First-principles data

Q: What does HSE06 give for CuInPuS3 (space group Cmcm, no. 63)?
A: The calculated smallest direct gap is 1.20 eV.

Q: What does r²SCAN give for K2Sc2SnO6 (space group C2/m)?
A: The magnitude of the Sc quadrupole coupling constant is 18.9 MHz, the max. NQR freq. (Sc) is 4.04 MHz, the EFG tensor eigenvalue Vzz for Sn is 6.76 ×10²¹ V/m² and the electric field gradient asymmetry η at the tin nucleus is 0.36.

Q: What does r²SCAN give for YZrGa4 (space group Immm, no. 71)?
A: The 4d-projected electron count per Y site in the occupied bands is 2.2, the centroid of the occupied Y 4d PDOS (EF = 0) is -2.32 eV, the 4d-projected electron count per Zr site in the occupied bands is 3.0, the centroid of the occupied Zr 4d PDOS (EF = 0) is -1.80 eV, the 4s-projected electron count per Ga site in the occupied bands is 0.9 and the centroid of the occupied Ga 4s PDOS (EF = 0) is -7.64 eV.

Q: What does r2SCAN+rVV10 give for CuMgScTe3 (space group P2_1/m, no. 11)?
A: The EFG tensor eigenvalue Vzz for Cu is 0.91 ×10²¹ V/m², the electric field gradient asymmetry η at the copper nucleus is 0.41, the magnitude of the Cu quadrupole coupling constant is 4.82 MHz, the max. NQR freq. (Cu) is 2.48 MHz, the EFG tensor eigenvalue Vzz for Mg is -0.50 ×10²¹ V/m² and the electric field gradient asymmetry η at the magnesium nucleus is 0.89.

Task: estimate the r2SCAN+rVV10 result for C9H7AgBF4N7 (space group P2_1/m, no. 11).
Answer: distance between the nearest carbon and hydrogen atoms 1.08 Å, distance between the nearest carbon and nitrogen atoms 1.32 Å, first-neighbor distance r(N–N) 1.36 Å, distance between the nearest boron and fluorine atoms 1.39 Å and distance between the nearest silver and nitrogen atoms 2.29 Å

Task: estimate the r²SCAN result for Sr3TiO5 (space group I4/mcm, no. 140).
Answer: 3d-projected electron count per Ti site in the occupied bands 2.2, centre of gravity of the occupied Ti 3d states with respect to the top of the valence band -3.69 eV, 2p-projected electron count per O site in the occupied bands 5.2 and centre of gravity of the occupied O 2p states with respect to the top of the valence band -2.57 eV

Task: estimate the r2SCAN shifted to the HSE06 gap result for Rb2CaSi4O10 (space group P-1, no. 2).
Answer: long-wavelength index of refraction 1.53, electronic dielectric constant 2.35, RI at 589 nm 1.54, Δn(λ → ∞) 0.010, refractive-index anisotropy at 589 nm 0.010 and Abbe number Vd 73

Q: What does r²SCAN give for Ba2MgIn (space group Imm2, no. 44)?
A: The distance between the nearest magnesium and indium atoms is 2.95 Å and the distance between the nearest barium and indium atoms is 3.70 Å.

Q: What does r2SCAN+rVV10 give for Cs2PbBr6 (space group Fm-3m)?
A: The average Bader volume of Cs is 37.9 Å³, the average Bader volume of Pb is 18.4 Å³ and the average Bader volume of Br is 37.7 Å³.

Q: What does r2SCAN+U give for Ta3VO8 (space group Cm)?
A: The size of the spin moment per vanadium atom with spin-orbit interaction included is 2.00 μ_B.

Q: What does r²SCAN give for La2RhPd (space group P2_1/m, no. 11)?
A: The elastic constant C44 is 19.3 GPa, the elastic constant C55 is 18.0 GPa, the elastic constant C66 is 30.7 GPa, the elastic constant C15 is 0.2 GPa, the elastic constant C25 is -0.3 GPa and the elastic constant C35 is -7.3 GPa.

Q: What does r2SCAN+U give for Sr2LaWO6 (space group P-1, no. 2)?
A: The rigidity modulus is 51.4 GPa, the elastic modulus is 136 GPa, the negative ratio of transverse to axial strain is 0.32, the D_calc is 6.57 g/cm3, the incompressibility K is 129 GPa and the universal anisotropy index A^U is 0.28.

Q: What does r2SCAN+rVV10 give for SrZrAs2 (space group R3m, no. 160)?
A: The imaginary part of the interband dielectric function at 0.5 eV is 3.7, the imaginary part of the interband dielectric function at 0.75 eV is 7.1, the imaginary part of the interband dielectric function at 1 eV is 15, the imaginary part of the interband dielectric function at 1.25 eV is 22, the imaginary part of the interband dielectric function at 1.5 eV is 20 and the imaginary part of the interband dielectric function at 2 eV is 7.6.

Task: estimate the r2SCAN with spin–orbit coupling result for Cs2CaMgBi2 (space group P-4m2).
Answer: VB spin splitting 0.00 meV, valence-band spin-splitting coefficient α 0.07 eV Å, CB spin splitting 0.00 meV and spin-splitting strength α in the conduction band 0.27 eV Å

Task: estimate the r²SCAN result for AuAsOSe (space group P2_1, no. 4).
Answer: distance between the nearest arsenic and oxygen atoms 1.79 Å and distance between the nearest gold and selenium atoms 2.41 Å

Q: What does r²SCAN give for Gd2YTaO7 (space group Cmcm, no. 63)?
A: The average volume per atom is 13.5 Å^3/atom.

Q: What does r²SCAN give for Ti2Pd2InAl (space group P-6m2)?
A: The g(EF) is 0.65 per eV per atom.

Task: estimate the r²SCAN result for Bi4V2O11 (space group Cm).
Answer: incompressibility K 48.9 GPa

Task: estimate the r²SCAN result for MgAuAl (space group P-62m, no. 189).
Answer: g(EF) 0.37 per eV per atom

Q: What does r²SCAN give for Mg3Au2Al7 (space group R-3m)?
A: The ρλ along the worst axis is 33.1 ×10⁻¹⁶ Ω m².

Task: estimate the r²SCAN result for Pd3AgTe (space group P2_1/m, no. 11).
Answer: electronic density of states N(EF) with SO coupling 0.36 per eV per atom

Task: estimate the r²SCAN result for Bi6AmO12 (space group R-3, no. 148).
Answer: site-resolved magnetic moment (Am) 3.50 μ_B

Q: What does r2SCAN+rVV10 give for LaFeP (space group P4/nmm, no. 129)?
A: The average Bader volume of La is 29.2 Å³, the average Bader volume of Fe is 10.9 Å³ and the average Bader volume of P is 21.2 Å³.

Q: What does r²SCAN give for Y6PtS4 (space group Cmcm, no. 63)?
A: The cohesive energy including spin-orbit coupling is 5.69 eV/atom.

Task: estimate the r2SCAN+rVV10 result for La4AsN2Te2 (space group C2/m).
Answer: electron DOS mass mde 5.9 m₀, effective density of states for electrons at T = 300 K 3.6e+20 per cm³, energy offset of the next same-spin conduction band 0.68 eV, effective mass of holes 4.2 m₀, density of states effective mass of holes 6.4 m₀ and effective DOS Nv (T = 300 K) 4.1e+20 per cm³

Q: What does r²SCAN give for Sc8Co2In (space group Imm2)?
A: The magnitude of the In quadrupole coupling constant is 124 MHz and the max. NQR freq. (In) is 19.7 MHz.

Task: estimate the r2SCAN+rVV10 result for Rb3Ac2NpSe6 (space group C2/m, no. 12).
Answer: electron DOS mass mde 0.86 m₀, effective density of states for electrons at T = 300 K 2e+19 per cm³, energy offset of the next same-spin conduction band 0.12 eV, E_CBM(opposite spin) − E_CBM 0.14 eV, effective mass of holes 9.2 m₀ and density of states effective mass of holes 3.2 m₀

Task: estimate the r²SCAN result for Sc2PdAl3 (space group P63/mmc).
Answer: 3d-projected local density of states at the Fermi level per eV per scandium atom 1.17, 4d-projected local density of states at the Fermi level per eV per palladium atom 0.27 and 3p-projected local density of states at the Fermi level per eV per aluminum atom 0.21

Task: estimate the r2SCAN+rVV10 result for C14H20CoN8O8 (space group P-1, no. 2).
Answer: splitting between the top valence band and the next same-spin band 0.06 eV and separation of the valence-band edges of the two spin channels 0.25 eV

Q: What does r²SCAN give for Pb4CmF11 (space group R3m, no. 160)?
A: The distance between the nearest lead and fluorine atoms is 2.37 Å, the shortest Cm–F bond length is 2.38 Å and the first-neighbor distance r(F–F) is 2.41 Å.

Task: estimate the r²SCAN result for Mn(BH4)2 (space group I4_1/acd, no. 142).
Answer: critical temperature for antiferromagnetic order 100 K, magnetic transition temperature (MFA) 158 K, paramagnetic Curie–Weiss temperature -179 K, magnon bandwidth W 16 meV and largest spin-wave velocity 7.8 km s⁻¹

Task: estimate the r²SCAN result for BaGa2AlGe (space group Imm2, no. 44).
Answer: ρλ along the worst axis 57.4 ×10⁻¹⁶ Ω m²